First-principles data

## InN [No. 216], P<sub>In</sub> defect, 1-in-16 replacement
DFT-LDA results
remark: doubtful
ΔE<sub>sub</sub>: -0.3 eV

## L12 NbRu3 [Pm-3m], Li substituting for Ru, 1 in 24
optB88-vdW results
remark: doubtful: it includes the strain energy of another functional's geometry
ΔE<sub>sub</sub>: 0.7 eV

## ScInGaN<sub>3</sub> [No. 156], Y<sub>Sc</sub> defect (site 2 of 2), 1-in-6 replacement
r2SCAN+D3(BJ) results
remark: doubtful: it includes the strain energy of another functional's geometry
ΔE<sub>sub</sub>: 0.8 eV

## HfMoAs [P31m], Sn substituting for As (9-fold site), 1 in 9
BEEF-vdW results
remark: doubtful: it includes the strain energy of another functional's geometry
ΔE<sub>sub</sub>: 1.8 eV